We ran MACE-MPA-0 (machine-learned potential) on rhombohedral BiFe2O6Sc (R3) and found that its K0 is 131 GPa.